First-principles data

crystal, system, method, remark, hole mobility along the stress direction at 300 K [cm2/V·s]
CuPt-ordered In0.5Al0.5P, uniaxial [0001] strain of -1%, PBEsol on HSE06 bands with spin–orbit coupling, doubtful, 63.76